- tetraphosphorus hexasulfide (P₄S₆) in F4̄3m: HSE06 with spin-orbit coupling where it matters, over all directions mean electron effective mass 0.60 electron masses
- HgBeTe₂ in I4̄2d, carriers: both: HSE06 with spin-orbit coupling where it matters mean electron effective mass 0.19 electron masses
- thiogallate-type cadmium thioaluminate: r2SCAN+rVV10, without spin-orbit coupling, over all directions mean electron effective mass 0.30 electron masses
- K4TeO5 in I4: r2SCAN, without spin-orbit coupling, over all directions mean electron effective mass 0.63 electron masses
- indium(III) selenide (In₂Se₃) in Cm: r2SCAN, without spin-orbit coupling, over all directions mean electron effective mass 0.45 electron masses [expt.: In2Se3 (phase not stated): electron mass 0.24 m_e]
- YIn₁₁N₁₂ in Pmc2₁: HSE06 with spin-orbit coupling where it matters, over all directions mean electron effective mass 0.13 electron masses
- ZnSn₂O₃ in Imm2: HSE06 with spin-orbit coupling where it matters, over all directions mean electron effective mass 0.49 electron masses
- Li₅SbO₅ in C2/m: r2SCAN, without spin-orbit coupling, over all directions mean electron effective mass 0.53 electron masses
- PbLa₂S₄ in I4̄2d: HSE06 with spin-orbit coupling where it matters mean electron effective mass 0.60 electron masses
- MgZn₄O₅ in I4̄: r2SCAN, without spin-orbit coupling, over all directions mean electron effective mass 0.25 electron masses
- hafnium trisulfide (HfS₃) in P2₁/m: r2SCAN+rVV10, without spin-orbit coupling, over all directions mean electron effective mass 0.66 electron masses
- Sr₂CoTeO₆ in P2₁/c: r2SCAN+U, without spin-orbit coupling, over all directions mean electron effective mass 0.44 electron masses